Simulation summary

ZrFeSb(11-20) surface (P6₃mc, hexagonal), 4.3 Å thin film by DFT (PBEsol) => surface energy γ 1.61 J/m²
PtSn₄(0 0 1) surface (P4/nbm, tetragonal), 11.2 Å thin film by DFT (r2SCAN) => surface energy γ 0.40 J/m²
LuSF(11-20) surface (R-3m, rhombohedral), 5.8 Å thin film by DFT (r2SCAN) => surface energy γ 1.01 J/m²
CsNiI₃(10-10) surface (P6₃/mmc, hexagonal), 20.5 Å thin film by DFT (r2SCAN) (remark: not the ground state) => surface energy γ 0.10 J/m²
IrNiCu₂(1 1 0) surface (P4mm, tetragonal), 3.7 Å thin film by DFT (LDA) (remark: doubtful: it includes the strain energy of another functional's geometry) => surface energy γ 3.09 J/m²
NiCuAl₂(11-20) surface (R3m, rhombohedral), 8.2 Å thin film by DFT (LDA) (remark: doubtful: it includes the strain energy of another functional's geometry) => surface energy γ 1.65 J/m²
NiBi₂(1 1 0) surface (Pa-3, cubic), 9.2 Å thin film by rev-vdW-DF2 (remark: doubtful: it includes the strain energy of another functional's geometry) => surface energy γ 0.67 J/m²
In₂GaAl₂Sb₅(1 0 0) surface (I-4m2, tetragonal), 6.7 Å thin film by PET-OMAD-S+D3(BJ) (machine-learned potential) => surface energy γ 0.76 J/m²
PdF₃(10-10) surface (P321, trigonal), 15.6 Å thin film by hybrid DFT (HSE06) (remark: doubtful: it includes the strain energy of another functional's geometry) => surface energy γ 0.16 J/m²
PtAg (P4/nmm), (110) surface, 7.9 Å film by EAM (force field) => surface energy γ 1.58 J/m²
Sc₃Pd₂(1 1 0) surface (P4/mmm, tetragonal), 6.9 Å thin film by hybrid DFT (HSE06) (remark: doubtful: it includes the strain energy of another functional's geometry) => surface energy γ 1.17 J/m²
V₆Ga₂C(1 0 1) surface (I4/mmm, tetragonal), 13.2 Å thin film by DFT (PBEsol) => surface energy γ 2.53 J/m²
ordered Mg₀.₇₅Zn₀.₂₅Au(1 1 0) surface (P4/mmm, tetragonal), 9.2 Å thin film by DFT (r2SCAN) => surface energy γ 0.88 J/m²
LiCrSe₂(11-20) surface (R-3m, rhombohedral), 3.7 Å thin film by HISS (remark: doubtful: it includes the strain energy of another functional's geometry) => surface energy γ 0.72 J/m²
UPdGa(10-10) surface (P-62m, hexagonal), 11.7 Å thin film by MACE-MPA-0 (machine-learned potential) => surface energy γ 1.48 J/m²
BaIr₂As₂(1 0 0) surface (I4/mmm, tetragonal), 6.1 Å thin film by DFT (PBEsol) => surface energy γ 1.16 J/m²